DFT results

Q: What does SevenNet-0 (machine-learned potential) give for NiAgIn₄ in P4/mmm?
A: The energy of formation is -0.10 eV/atom.

Task: estimate the DFT-HSE06 result for WPt3 in Pmmm.
Answer: energy of formation -0.29 eV/atom

Task: estimate the vdW-DF3-opt2 result for Rh3In in I4/mmm (remark: doubtful: it includes the strain energy of another functional's geometry).
Answer: energy of formation -0.16 eV/atom

Q: What does DFT-PBEsol give for MgIrZn in Imma?
A: The energy of formation is -0.31 eV/atom.

Q: What does TM give for CsLiCdSe2 in I-4m2?
A: The energy of formation is -1.09 eV/atom.

Q: What does DFT (LDA) give for K4CdAsP in R3m?
A: The energy of formation is -0.40 eV/atom.

Task: estimate the PET-OMat-S (machine-learned potential) result for ordered Mg₁.₅Hg₀.₅MnS₃ in P3m1 (remark: not the ground state).
Answer: energy of formation -0.91 eV/atom

Q: What does r2SCAN+D3(BJ)-ATM give for Ag₂ZnSiSe₂S₂ in C2?
A: The energy of formation is -0.56 eV/atom.

Task: estimate the DFT-PBEsol result for ordered Hf₀.₇₅Zr₀.₂₅Se₂ in P2/m.
Answer: energy of formation -1.19 eV/atom

Q: What does PET-OMAD-S+D3(BJ) (machine-learned potential) give for YTeI in Pmmn?
A: The energy of formation is -1.57 eV/atom.

Task: estimate the RPA@r2SCAN result for Ba₂SrAs₂ in P-3m1.
Answer: energy of formation -1.23 eV/atom

Q: What does DFT-r2SCAN give for Cu₂HgSnTe₄ in I-42m?
A: The energy of formation is -0.19 eV/atom.

Q: What does DFT-r2SCAN give for Hf₃P₄ in I-43d?
A: The energy of formation is -1.10 eV/atom.

Q: What does DFT-r2SCAN give for Ca₂Pd₃Si in R-3m?
A: The energy of formation is -0.83 eV/atom.

Q: What does DFT-PBEsol give for ordered Ge₀.₅Si₀.₅SSe in C2?
A: The energy of formation is -0.41 eV/atom.

Q: What does MACE-MPA-0 (machine-learned potential) give for TiNbWAg in Pmmm?
A: The energy of formation is 0.17 eV/atom.

Task: estimate the r2SCAN+D3(BJ) result for ordered InSe₀.₅S₀.₅ in P2/m.
Answer: energy of formation -0.71 eV/atom

Q: What does DFT-PBEsol give for W₂NbSb in P4₂/mmc?
A: The energy of formation is 0.14 eV/atom.

Task: estimate the SCAN+rVV10 result for FrFeF₆ in R-3.
Answer: energy of formation -2.40 eV/atom

Task: estimate the DFT-r2SCAN result for MgPd2 in Fd-3m.
Answer: energy of formation -0.41 eV/atom

Q: What does r2SCAN+SOC give for LaZnAl₂Si in I4mm?
A: The energy of formation is -0.48 eV/atom.

Q: What does r2SCAN+D4 give for NaSr₂O₆I in R-3?
A: The energy of formation is -2.06 eV/atom.

Q: What does DFT-HSE06 give for CaIr₂B₂ in Fddd?
A: The energy of formation is -0.78 eV/atom.

Task: estimate the DFT (LDA) result for ZnGa2SeS3 in Cm.
Answer: energy of formation -0.81 eV/atom

Q: What does DFT-r2SCAN give for KTlSn₂Br₆ in R3?
A: The energy of formation is -1.20 eV/atom.

Task: estimate the r2SCAN+D3(BJ) result for ZnAl₂Se₂S₂ in P2 (remark: doubtful: it includes the strain energy of another functional's geometry).
Answer: energy of formation -1.10 eV/atom

Q: What does DFT-HSE06 give for MoSnO4 in P213?
A: The energy of formation is -1.74 eV/atom.

Task: estimate the AM05 result for NaAuSnSe2 in P2/c (remark: doubtful: it includes the strain energy of another functional's geometry).
Answer: energy of formation -0.47 eV/atom

Q: What does DFT-r2SCAN give for BaZn₄Si₃ in P4/mmm?
A: The energy of formation is -0.19 eV/atom.

Task: estimate the DFT-HSE06 result for Ag₂MgSnS₃Se in Cm.
Answer: energy of formation -0.63 eV/atom

Q: What does BEEF-vdW give for ordered Sr₀.₅Ca₀.₅Au in Amm2?
A: The energy of formation is -0.80 eV/atom.

Task: estimate the DFT-HSE06 result for ordered SnS₀.₆Se₀.₄ in R-3m.
Answer: energy of formation -0.36 eV/atom